Li4CuBr5 (space group R3m), -1% uniaxial strain along [11-20]; AM05; directionally averaged hole effective mass (harmonic mean): 1.323 mₑ
delafossite CuGaO2 (space group No. 166), +1.5% uniaxial strain along [11-20], other dimensions held; hybrid DFT (HSE06) (remark: doubtful); directionally averaged hole effective mass (harmonic mean): 2.137 mₑ
vacancy-ordered double perovskite Cs2TeBr6, +0.75% uniaxial strain along [001]; DFT (r2SCAN) (remark: doubtful); directionally averaged hole effective mass (harmonic mean): 1.671 mₑ
Ag2SiO3 (space group No. 19), -0.75% biaxial strain in the (001) plane; DFT (r2SCAN); directionally averaged hole effective mass (harmonic mean): 2.164 mₑ; elastic strain energy: 0.346 meV atom⁻¹; average in-plane normal stress (+ tensile, − compressive): -0.505 GPa
hexagonal Al4SiC4, -3% biaxial strain in the (0001) plane; DFT-PBEsol; directionally averaged hole effective mass (harmonic mean): 1.014 mₑ; elastic strain energy: 33.45 meV atom⁻¹; average in-plane normal stress (+ tensile, − compressive): -16.15 GPa
Sn2S3Se (space group P3m1), +2% biaxial strain in the (0001) plane; rev-vdW-DF2; directionally averaged hole effective mass (harmonic mean): 0.735 mₑ; elastic strain energy: 7.682 meV atom⁻¹; average in-plane normal stress (+ tensile, − compressive): 2.496 GPa
BaHfSb2O8 (space group C2/m); LAK (remark: doubtful); directionally averaged hole effective mass (harmonic mean): 3.670 mₑ
AgHF2 (space group No. 194); TASK (remark: doubtful); directionally averaged hole effective mass (harmonic mean): 6.533 mₑ
beta-Li3N (space group No. 194), +1.5% shear strain between [11-20] and [1-100]; DFT (r2SCAN); directionally averaged hole effective mass (harmonic mean): 1.225 mₑ; elastic strain energy: -0.039 meV atom⁻¹; shear stress component: 0.566 GPa
C4H21NO6 (space group No. 11); HSE06+D3(BJ) (remark: doubtful); directionally averaged hole effective mass (harmonic mean): 4.944 mₑ
ordered In0.75Ga0.25PO4 (space group No. 5); LDA+U (remark: doubtful); directionally averaged hole effective mass (harmonic mean): 6.668 mₑ
YCrO3 (space group No. 62), +1.6% uniaxial strain along [100]; DFT (r2SCAN) (remark: not the ground state); directionally averaged hole effective mass (harmonic mean): 2.695 mₑ; max. atomic spin moment ms: 2.827 μB; elastic strain energy: 2.044 meV atom⁻¹; uniaxial stress (tension positive): 3.932 GPa; vs observed: unstrained YCrO3 (Pnma): ordered moment 2.96 μB (for Cr, 4.2 K)
AlHf2NbO8 (space group No. 119); LMBJ; directionally averaged hole effective mass (harmonic mean): 2.829 mₑ
ordered Sr0.5Ca1.5ZnNAs (space group No. 6); DFT (r2SCAN); directionally averaged hole effective mass (harmonic mean): 0.246 mₑ; 50th-percentile optical transition energy: 4.204 eV
Rb3TaTe4 (space group I-43m), +2.4% biaxial strain in the (001) plane; MS1; directionally averaged hole effective mass (harmonic mean): 0.991 mₑ; elastic strain energy: 3.783 meV atom⁻¹; average in-plane normal stress (+ tensile, − compressive): 0.562 GPa
cubic perovskite PbHfO3; r2SCAN+rVV10 (remark: doubtful); directionally averaged hole effective mass (harmonic mean): 0.498 mₑ
Mg2ScBiO6 (space group No. 146); DFT (LDA); directionally averaged hole effective mass (harmonic mean): 2.163 mₑ
KMnCl3 (space group Pm-3m), -3% biaxial strain in the (111) plane, other dimensions held; hybrid DFT (HSE06) (remark: doubtful); directionally averaged hole effective mass (harmonic mean): 0.983 mₑ
C26H10F2N4S2 (space group No. 2), at 2 GPa; HLE17; directionally averaged hole effective mass (harmonic mean): 1.635 mₑ
Ne (space group No. 225), at 4 GPa; r2SCAN+rVV10 (remark: doubtful); directionally averaged hole effective mass (harmonic mean): 3.272 mₑ
ordered CuIn0.5Al0.5O2 (space group No. 10), +0.5% biaxial strain in the (100) plane; DFT (r2SCAN) (remark: doubtful); directionally averaged hole effective mass (harmonic mean): 1.191 mₑ
CCl3F3Si (space group C2/m), +2.4% uniaxial strain along [100]; r2SCAN+D3(BJ) (remark: doubtful); directionally averaged hole effective mass (harmonic mean): 2.751 mₑ
ordered In0.5Al0.5BN2 (space group No. 156); mBJ; directionally averaged hole effective mass (harmonic mean): 0.782 mₑ; 50th-percentile optical transition energy: 9.488 eV
C10H6I6N2O2 (space group No. 2); TASK; directionally averaged hole effective mass (harmonic mean): 3.431 mₑ
ordered Ba0.5Sr0.5S0.5Te0.5 (space group No. 160); DFT-PBEsol; directionally averaged hole effective mass (harmonic mean): 0.443 mₑ; GH: 23.47 GPa; E_VRH: 58.97 GPa; elastic stiffness constant C11: 68.25 GPa; elastic stiffness constant C12: 22.67 GPa
Y2H2FBr3 (space group No. 156); DFT (LDA); directionally averaged hole effective mass (harmonic mean): 1.661 mₑ
GeSi5 (space group No. 21), +1.5% biaxial strain in the (001) plane; rSCAN; directionally averaged hole effective mass (harmonic mean): 0.205 mₑ; elastic strain energy: 4.987 meV atom⁻¹; average in-plane normal stress (+ tensile, − compressive): 2.552 GPa
AlBiO3 (space group No. 12), on the lattice of ScBiO3; N12; directionally averaged hole effective mass (harmonic mean): 1.898 mₑ
PbCd2SeTe2 (space group No. 8); DFT-PBEsol; directionally averaged hole effective mass (harmonic mean): 0.603 mₑ
InCuPbS3 (space group No. 63); DFT (r2SCAN); directionally averaged hole effective mass (harmonic mean): 1.415 mₑ
BaBi2HfO6 (space group No. 146); DFT (r2SCAN) (remark: doubtful); directionally averaged hole effective mass (harmonic mean): 2.083 mₑ
Rb6GaBAs4 (space group No. 5); DFT (r2SCAN) (remark: doubtful); directionally averaged hole effective mass (harmonic mean): 2.273 mₑ